## Zn3CdGe4N8 [P1, no. 1]
SevenNet-0 (machine-learned potential) results
bulk elastic modulus: 156 GPa

## Y3NiGa3Si2 (yttrium nickel gallium silicide) [P-62m, no. 189], (10-10) slab, 5.9 Å thick
MS-B86bl results
remark: doubtful: it includes the strain energy of another functional's geometry
surface energy σ: 1.10 J m⁻²

## Mg3Y3CuGe2 (magnesium yttrium copper germanide) [P-62m, no. 189]
DFT-HSE06 results
theoretical energy gap: 0.00 eV

## Ba2InO3Cl [P4/nmm, no. 129], (100) slab, 8.4 Å thick
DFT-HSE06 results
surface energy σ: 0.65 J m⁻²

## Ti3S (titanium sulfide) [Cmcm, no. 63]
DFT-r2SCAN results
theoretical energy gap: 0.00 eV
measured: Ti3S (phase not stated): band gap = 0 eV (metallic, no gap)

## Ti-Ta-V compound TiTa3V8 [P3m1, no. 156], neutral vanadium vacancy (Vac(V)) (site 2 of 4), 36 atoms per supercell
HSE12 results
average DOS within approximately ±0.4 eV of the Fermi level: 0.737 states/eV per atom

## Ti4Ni2P3 [Amm2], (010) surface, 21.4 Å film
r²SCAN+rVV10 results
remark: doubtful: the smearing may have much effect on the result
work function Φ: 3.73 eV

## Hf-Pd-Zn compound HfPdZn4 [P4/mmm, no. 123], (110) slab, 10.6 Å thick
PET-OMAD-S (machine-learned potential) results
surface energy σ: 1.40 J m⁻²

## KN3 (potassium nitride) [R-3m, no. 166], (11-20) slab, 6.2 Å thick
DFT-HSE06 results
ionization energy: 5.41 eV

## BaMgBi2O5 (barium magnesium bismuth oxide) [Immm, no. 71]
DFT-r2SCAN results
atomic volume: 14.9 A^3/atom

## Sr5CaO6 (strontium calcium oxide) [C2/m, no. 12]
DFT (LDA) results
remark: without LO-TO splitting
highest optical phonon frequency at Γ: 453 cm⁻¹

## Fe8Co4Si3Ge [P-43m]
DFT-PBEsol results
net magnetization: 1.22 μB/atom